Ag2CdSiSeTe3 (#8), neutral Te-on-Se antisite defect (Te_Se), 32-atom simulation cell by LDA => calculated energy separation between the highest filled and lowest empty states 0.143 eV
In2Al2BAs5 (R3m) by HSE06 => calculated energy separation between the highest filled and lowest empty states 0.121 eV
Mn2O3 (#206), neutral vacant O site (Va_O), 40-atom simulation cell by r²SCAN+rVV10 => calculated energy separation between the highest filled and lowest empty states 0.023 eV
Ca2AgN (Cmcm), neutral B interstitial, 32-atom cell by HSE06 => calculated energy separation between the highest filled and lowest empty states 0.000 eV